At the RPBE ΔSCF on r2SCAN+rVV10 geometries level, an O atom (in ClMoO2; bonded to Mo; accepting an H bond from O; one of 2 alike) of the adsorbed product of the step O-H* + MoO2Cl2 → O-MoO2Cl* + HCl on O/TiN(111) (1 ML in bulk-continuation N sites, 1/3 of the O present as OH) (surface concentration Γ = 1.08 nm⁻²) (remark: not checked against measurements; an idealized termination; the product may have lower forms) shows a core-level O 1s binding-energy shift (relative to O bonded to Mo in gaseous MoO2Cl2, after adding the adsorbate-free surface's work function) of -4.50 eV.
At the ωB97M-V//PBE0-D3(BJ) level, the gas-phase reaction Ir(Me-amd)(chd) + NH3 → Ir(NH2)(chd) + HMe-amd (Me-amd: N,N'-dimethylacetamidinato, chd: 1,3-cyclohexadiene) (remark: not checked against measurements; the saddle lies below the separated products; the reactants first form a complex; the barrier from the reactants' complex may be much higher) shows an activation enthalpy at 298 K (one step, from separated reactants) of -9.6 kJ/mol, a Gibbs energy of activation at 298 K and 1 bar (one step, from separated reactants) of 42 kJ/mol, a Gibbs energy of activation at 500 K and 1 bar (one step, from separated reactants) of 76 kJ/mol and a Gibbs energy of activation at 700 K and 1 bar (one step, from separated reactants) of 108 kJ/mol.
According to PBEsol on HSE06 geometries, C_Si–Sn_Si in low quartz (SiO2) (charge +1, spin 1/2, about C1 symmetry, nucleus: O with 2 Si at 1.60 to 1.62 Å, 2.56 Å from the atom with the most spin) has an isotropic ¹⁷O hyperfine coupling a of 0.09 MHz, an axial ¹⁷O hyperfine coupling b (A∥ = a + 2b) of -16.9 MHz, a quadrupole coupling eQVzz/h of ¹⁷O of -4.56 MHz and a net spin on the atom (in its Voronoi cell) of 0.100 electrons.
At the ωB97X-D3(BJ) level, gaseous La(iPr-fmd)⁻ (doublet, anion of: (N,N'-diisopropylformamidinato)lanthanum) shows a zero-point energy of 5.862 eV.
At the ωB97X-D3(BJ) level, the reactant complex of the gas-phase ligand exchange WO2Cl2 + SiH3N(CH3)2 → WO2(N(CH3)2)Cl + SiH3Cl (in the singlet electronic state) shows a W-Cl distance (bond that the reaction breaks) of 2.36 Å, a W-Cl Mayer bond order (bond that the reaction breaks) of 0.88, a Si-N distance (bond that the reaction breaks) of 1.81 Å, a Si-N Mayer bond order (bond that the reaction breaks) of 0.82, a W-N distance (bond that the reaction forms) of 2.28 Å and a W-N Mayer bond order (bond that the reaction forms) of 0.46.
At the optB88-vdW//rev-vdW-DF2 level, the reaction CH3C(C)CH2* → CH3CC* + CH2* on Al-terminated Al3Ta(110) (remark: the same calculation in rev-vdW-DF2 missed its lab check) shows an activation barrier from the adsorbed reactant of 1.21 eV.
At the B2GP-PLYP-D3(BJ)//ωB97X-D3(BJ) level, the gas-phase dissociative ionization e⁻ + MoCp(NH2) → MoCp⁺ + NH2 + 2 e⁻ (remark: not checked against measurements) shows a thermochemical threshold energy at 0 K of 10.05 eV.
According to LAK + Boltzmann transport, Al-terminated C15 Al2Y(100) with a flat, clean surface (minimal surface repeat unit) (remark: the same calculation in r2SCAN missed its lab check on pure metals) has a diffuseness 1 - p of electron scattering (share of drift momentum lost, 0 if specular) of 0.394, an added resistivity times thickness per surface of a thick film (averaged over current directions) of 12.59 μΩ cm nm, an added resistivity times thickness per surface of a thick film (current along the less resistive of two perpendicular surface axes) of 11.25 μΩ cm nm, an added resistivity times thickness per surface of a thick film (current along the more resistive of two perpendicular surface axes) of 13.93 μΩ cm nm, a diffuseness 1 - p of electron scattering (share of drift momentum lost, 0 if specular) (before relaxation) of 0.403 and an added resistivity times thickness per surface of a thick film (if it were fully diffuse) of 31.97 μΩ cm nm.
At the PBE0-D3(BJ)//ωB97X-D3(BJ) level, the gas-phase dissociation tBuOH → (CH3)2COH + CH3 (parent molecule: tert-butanol) (remark: not checked against measurements) shows a bond dissociation energy at 0 K of 3.42 eV.
According to HSE06 ΔSCF on r2SCAN+rVV10 geometries, a C atom (bonded to 3 H and C; C-C 1.53 Å; one of 2 alike) of gaseous N,N'-diisopropylacetamidine (HiPr-amd) (one molecule in free space) has a core-level C 1s binding energy (from the vacuum level, calibrated to one measured line) of 290.10 eV and a core-level C 1s binding-energy shift (relative to C bonded to 4 H in gaseous CH4) of -0.74 eV.
According to r2SCAN+rVV10, the reaction Si-H + H2O → Si-OH + H2 of one molecule with one Si-H bond in amorphous Si46N32C26H28 (SiCN:H, [H] = 21 at.%) (at one 1.49 Å bond picked for a low transition state, with the attacked Si bonded to 1 H, 1 N and 2 C, and the leaving H to 1 Si, at the transition state) (remark: the glass is a bond-switching model; other bonds change too) has a Bader charge of the attacked Si of 2.72 e, a Bader charge of the leaving H of -0.68 e, a Bader charge of the molecule's O of -1.38 e and a Bader charge of the transferred H of 0.64 e.
According to ωB97M-V/SMD//B3LYP-D4 with no outer waters, [Si(C6H4O2)2(OH)]- in aqueous media (trigonal bipyramidal, singlet, ligand bound by 4 phenolic O; ligand, in any protonation state: catecholate) has an intrinsic atomic orbital charge on Si of 1.86 e, a mean intrinsic atomic orbital charge per catecholate ligand of -1.17 e, an intrinsic atomic orbital charge on the hydroxide ligand of -0.51 e and an intrinsic atomic orbital charge on the most positive H of 0.408 e.
According to HSE06, C_O–H_i in corundum (Al2O3) (lowest-energy configuration for each charge state) (remark: not checked against measurements) has a transition level above valence band (+1/0) of 2.57 eV, a pressure coefficient of the transition level's height above the valence band (+1/0) of -5 meV/GPa and a pressure coefficient of the transition level's depth below the conduction band (+1/0) of 56 meV/GPa.
According to rev-vdW-DF2, the reaction dmap* + O* → CH3N(CH2)CH2CH(CH3)O* + OH* on Ni(111) (dmap: 1-dimethylamino-2-propoxide) (remark: not checked against measurements) has a reaction energy (each species adsorbed separately) of 0.26 eV.
According to rev-vdW-DF2, surface-bound CCHCHCHCC on silicon-terminated tetragonal WSi2(112) has a net Bader charge on the adsorbate of -3.70 e, a work function change on adsorption (one adsorbate per 1.24 nm²) of -0.39 eV and a highest harmonic wavenumber of the adsorbate of 3030 cm-1.
At the r2SCAN + T-matrix and Boltzmann transport level, the Al_i defect in c-In2O3 (defect charge +3, conc. 1E20 cm-3, temp. 300 K, relaxation-time approx., w/o free-carrier scattering) (remark: this method missed its lab check on dopants that give free carriers; the defect's scattering is probably a little low) shows a phonon frequency (below which 50% of the heat is carried) of 1.2 THz and a phonon mean free path (below which 50% of the heat is carried) of 170 nm.
At the harmonic transition-state theory on RPBE//rev-vdW-DF2 level, SiHBr2* → SiBr2* + H* on the Si-terminated (10-11) surface of hexagonal MoSi2 (remark: no saddle, as the path falls straight to the products) shows a log10 of the backward rate constant in s⁻¹ (300 °C, per site at unit coverages) of 6.7.
According to HSE06-D3(BJ)//r2SCAN+rVV10 with a ωB97M-V cluster correction, the etch step (*Si)GeH2Cl → *SiH + GeHCl(g) (GeHCl leaving) on H-terminated Si(111) (one H per surface Si atom) (A_cell = 1.15 nm²) (remark: r2SCAN+rVV10 missed its lab check on barriers; a lower path may exist; the products lie above the transition state; the saddle covers only part of the step) has an activation barrier of 1.59 eV and an overall barrier (largest rise from any state to a later one, desorption included) of 1.59 eV.
At the r2SCAN level, an In atom (bonded to 5 O and 1 H; to 6 O without the defect; 1.95 Å from the defect) at an O vacancy holding one H (charge +1; as H on metal; the missing O was bonded to 2 In and 1 Zn; nearest metals Zn at 1.8 Å, In at 2.1 Å, Zn at 2.7 Å, In at 2.7 Å and Zn at 2.9 Å) in amorphous ternary oxide containing indium and zinc in a mole ratio of 1 to 3 (remark: not checked against measurements; a learned potential made the glass; includes a lasting rearrangement of the glass; without the cell's charged background, about 0.2 eV higher per unit of positive charge; with the core hole its sign may differ) shows an initial-state In 1s binding-energy shift (relative to its element's mean in the defect-free film) of 0.01 eV and an initial-state In 1s binding-energy shift (relative to the same atom without the defect) of 0.15 eV.
According to HSE06 ΔSCF on r2SCAN+rVV10 geometries, a surface Ga atom (bonded to 3 As; 0.7 Å below the surface's top heavy atom; one of 6 alike) of clean (110)-oriented GaAs surface (remark: its calibration, in a metal, may not carry over) has a core-level Ga 2p3/2 binding energy (from the vacuum level, calibrated to one measured line) of 1122.17 eV.
At the LAK level, rock-salt HgTe [Fm-3m] (r2SCAN-relaxed structure) (remark: without dispersion, so weakly bound layers or chains may lie too far apart; the lattice has imaginary phonons at 295 K in one or more functionals) shows a mean Fermi velocity of 9.11 ×10⁵ m/s.
According to HSE06 on r2SCAN geometries, an O vacancy (charge +1; the missing O was bonded to 1 In, 1 Ga and 1 Zn; nearest metals In at 1.9 Å, Zn at 2.1 Å, Ga at 2.3 Å, In at 3.0 Å and In at 3.4 Å) in amorphous InGaZnO4 (remark: not checked against measurements; a learned potential made the glass; it may ionize in a larger cell; this form is never the stable one in HSE06) has a standard deviation of the whole ESR pattern from In, Ga and H hyperfine splittings of 393.1 mT, a standard deviation of the whole ESR pattern from In, Ga and H hyperfine splittings (without the nucleus that adds most) of 21.4 mT and a participation ratio of the spin (as a share of a cell of about 170 atoms) of 0.048.
At the r2SCAN+rVV10 level, the reaction O-H* + O-Hf(NEtMe)3* → (O)2Hf(NEtMe)2* + HNEtMe (later ligand exchange; following O-H* + Hf(NEtMe)4 → O-Hf(NEtMe)3* + HNEtMe; the grafted Hf is bonded to two O of the surface) on hydroxylated monoclinic ZrO2(-111) with 4.5×10¹⁴ cm⁻² bridging OH groups (in-plane supercell area 1.33 nm²) (remark: this method missed its lab check on barriers; other bonds change too) shows an overall barrier (largest rise from any state to a later one, desorption included) of 1.48 eV.
At the r2SCAN on HSE06 geometries level, As_Si–V_Si in 4H-SiC (4H polytype, charge -2, spin 1/2, on the quasi-cubic site of Si and the quasi-cubic site of Si, about C1 symmetry, nucleus: C with 4 Si at 1.87 to 1.91 Å, 2.92 Å from the atom with the most spin) (remark: in a test radical the isotropic part was over 25% off the all-electron value) shows an isotropic ¹³C hyperfine coupling a of 18.5 MHz and an axial ¹³C hyperfine coupling b (A∥ = a + 2b) of 3.55 MHz.